First-principles data

MnFe2O4 (R3m)
functional: DFT-r2SCAN
total magnetic moment per atom: 0.7 μB per atom
measured: MnFe2O4 (spinel, Fd-3m): saturation moment per atom = 0.657 μB (0 K)

CrB-type CoY
functional: DFT-PBE
formation energy: -0.2 eV/atom